Computed values

α-cristobalite SiO2(101) surface with 4.9 single silanol groups per nm², band of the bend of OH bonded to Si (one mode per cell) at the reacting site after the step Hf-O-H* + Hf(NMe2)4 → Hf-O-Hf(NMe2)3* + HNMe2 (earlier: HfCl4 binds at O-H and loses Cl as HCl, then H2O replaces the grafted group's Cl with OH, releasing HCl (three times)), 1.6 nm² surface cell | rev-vdW-DF2 (remark: not checked against measurements; the product may have lower forms) | IR intensity per cell from the dynamic dipole normal to the surface 11 km/mol